First-principles data

Calculations on the Si primary knock-on atom (PKA) in Si (space group Fd-3m) (bonded to 4 Si, 144-atom cell at 0 K, kicked along [0.84 -0.49 -1], 15° from pointing at a bonded neighbour, on a line that passes 0.6 Å from the Si atom 2.3 Å ahead, one trajectory after a recoil of 14.3 eV) with r²SCAN molecular dynamics (remark: from the last frame, without relaxing) yield a final N_vac(Si) of 1, a number of displaced atoms remaining (interstitial, off-site or antisite) of 1, a number of same-species replacements of 0.00 and a final distance of the primary recoil atom from its original lattice site of 0.5 Å.